{"compound": "alpha-Ge", "system": "substitutional I atom, charge state +1", "method": "r2SCAN", "remark": "rough, as its electronic state depends on the k-points", "displacement of I from the lattice site [Å]": 0.06}